{"compound": "LiCaPuO5", "space_group": "C2/c", "method": "r²SCAN+U", "mean atoms-in-molecules (AIM) basin volume for Li [Å³]": 3.0, "mean atoms-in-molecules (AIM) basin volume for Ca [Å³]": 13.3, "mean atoms-in-molecules (AIM) basin volume for Pu [Å³]": 13.0, "mean atoms-in-molecules (AIM) basin volume for O [Å³]": 16.2}